Formula & Method & Remark & Total-energy difference, adatom at the base of the step minus adatom on the terrace [eV] \\
\hline
individual Fe adatom at the Au(111) B-step with triangular microfacets & r2SCAN+rVV10 & - & -0.889 \\
single Fe adatom at a close-packed step of Ag(100) & RPBE & the adatom is metastable, as it's lower once it enters or rearranges the surface & -0.285 \\